First-principles data

When Cu on Hf's site in monoclinic HfO2 (space group P21/c) (net spin 1 μB at charge -2 and 0 μB at charge -3) is calculated with DFT-r2SCAN, the configuration coordinate displacement ΔQ for the -2/-3 transition is 2.64 amu^½ Å and the maximum ionic displacement between the -2 and -3 charge states is 0.27 Å.